DFT results

pristine W(110) compared with an amorphous Si3N4 surface carrying 4.3 NH2 and 4.3 NH groups per nm², initial uptake of Mo(CO)6 after the inhibitor isopropanol (100 Pa; a full layer wherever it stays), precursor pressure of 10 Pa
functional: transition-state theory on r2SCAN+rVV10 (no better than guessing on published processes)
remark: this method missed its lab check on sticking probabilities; first steps on ideal surfaces, not a film's selectivity; one patch of a glass that a learned potential made; the slab has a lower form; this approach missed its lab check on selectivity; uptake on Si3N4 is rough; uptake on W(110) is rough
log10[uptake rate on W(110) / uptake rate on Si3N4] at 150 °C: -3.7
log10[uptake rate on W(110) / uptake rate on Si3N4] at 250 °C: -3.3
log10[uptake rate on W(110) / uptake rate on Si3N4] at 350 °C: -3.1